{"formula": "intermetallic NbMo5", "sg": "No. 65", "xc": "r²SCAN", "mean Bader atomic volume of niobium [Å³]": 14.3, "mean Bader atomic volume of molybdenum [Å³]": 16.3}
{"formula": "ordered W0.5Mo0.5Ni7", "sg": "No. 123", "xc": "r²SCAN", "mean Bader atomic volume of tungsten [Å³]": 13.1, "mean Bader atomic volume of molybdenum [Å³]": 12.5, "mean Bader atomic volume of nickel [Å³]": 10.8}
{"formula": "AgScS2", "sg": "R3m", "xc": "r²SCAN", "mean Bader atomic volume of silver [Å³]": 21.9, "mean Bader atomic volume of scandium [Å³]": 10.0, "mean Bader atomic volume of sulfur [Å³]": 25.8}
{"formula": "intermetallic VRh6Zn", "sg": "No. 123", "xc": "r²SCAN", "mean Bader atomic volume of vanadium [Å³]": 8.9, "mean Bader atomic volume of rhodium [Å³]": 14.8, "mean Bader atomic volume of zinc [Å³]": 10.6}
{"formula": "Li2AgRuF8 (lithium silver ruthenium fluoride)", "sg": "No. 65", "xc": "r²SCAN", "mean Bader atomic volume of lithium [Å³]": 3.2, "mean Bader atomic volume of silver [Å³]": 16.2, "mean Bader atomic volume of ruthenium [Å³]": 10.1, "mean Bader atomic volume of fluorine [Å³]": 14.1}
{"formula": "ordered RaTe0.2S0.8", "sg": "No. 12", "xc": "r2SCAN+rVV10", "mean Bader atomic volume of radium [Å³]": 33.0, "mean Bader atomic volume of tellurium [Å³]": 53.1, "mean Bader atomic volume of sulfur [Å³]": 39.9}
{"formula": "SbCl4F", "sg": "No. 82", "xc": "r2SCAN+rVV10", "mean Bader atomic volume of antimony [Å³]": 11.5, "mean Bader atomic volume of chlorine [Å³]": 31.9, "mean Bader atomic volume of fluorine [Å³]": 13.4}
{"formula": "KHgSbTe3", "sg": "No. 36", "xc": "r2SCAN+rVV10", "mean Bader atomic volume of potassium [Å³]": 22.4, "mean Bader atomic volume of mercury [Å³]": 26.5, "mean Bader atomic volume of antimony [Å³]": 25.1, "mean Bader atomic volume of tellurium [Å³]": 41.9}